First-principles data

Calculations on Ti3NbCN3 [P4/mmm] with GFN1-xTB (tight binding) yield a VRH shear modulus G of 129.8 GPa, an E<sub>Hill</sub> of 333.2 GPa, a C<sub>11</sub> of 463.4 GPa, a C<sub>12</sub> of 158.8 GPa, a C<sub>13</sub> of 149.9 GPa and a C<sub>33</sub> of 462.8 GPa.
With PET-MAD-S 1.6 (machine-learned potential), we obtain for rhombohedral Mg<sub>2</sub>HgZnTe<sub>4</sub> [R3m, no. 160] a VRH shear modulus G of 14.24 GPa, an E<sub>Hill</sub> of 38.02 GPa, a C<sub>11</sub> of 61.19 GPa, a C<sub>12</sub> of 28.47 GPa, a C<sub>13</sub> of 24.15 GPa and a C<sub>33</sub> of 70.31 GPa.
With vdW-DF3-opt2, we obtain for tetragonal Rb<sub>2</sub>SeF<sub>4</sub>Br<sub>2</sub> [I4/mmm, no. 139] a VRH shear modulus G of 3.68 GPa, an E<sub>Hill</sub> of 10.32 GPa, a C<sub>11</sub> of 30.60 GPa, a C<sub>12</sub> of 8.37 GPa and a C<sub>13</sub> of 12.79 GPa.
With PBEsol, we obtain for cubic Fr<sub>2</sub>NaAlF<sub>6</sub> [Fm-3m, no. 225] a VRH shear modulus G of 13.75 GPa, an E<sub>Hill</sub> of 37.12 GPa, a C<sub>11</sub> of 48.31 GPa, a C<sub>12</sub> of 37.53 GPa and a C<sub>44</sub> of 25.25 GPa.